DFT results

[r2SCAN+rVV10] Cl-terminated Si0.5Ge0.5(100)-(2×1) with one Cl per dimer atom, etch step Cl2(g) → Cl (held as an anion, near the surface but with no covalent bond to it) + Cl (on a further Ge and a further Si), with the surface's Ge-Si parted (the first reaction of Cl2 near the Si-Ge back bond of (*Ge)2(*GeCl)SiCl), near the site: one Ge that starts bonded to Si at 2.38, Ge at 2.44, Ge at 2.44 and Ge at 2.45 Å, 1.22 nm² cell (remark: one random arrangement of the alloy): change in the cell's outward dipole (at the transition state, from the surface before the step) = -0.05 e Å, Hirshfeld charge of the reacting Ge atom (at the transition state) = -0.01 e, Hirshfeld charge of the reacting Si atom (at the transition state) = 0.11 e, change in the cell's outward dipole (with the products adsorbed, from the surface before the step) = -0.63 e Å
[r2SCAN+rVV10] OH-covered a-SiO2 with 4.1 OH sites per nm², reaction O-H* + SiMe4 → O-SiMe3* + CH4 (first ligand exchange), cell area 1.45 nm² (remark: one patch of a glass that a learned potential made; the reference surface relaxed to a lower form): change in the cell's outward dipole (after the step, with any gaseous product gone, from the surface before the step) = 0.14 e Å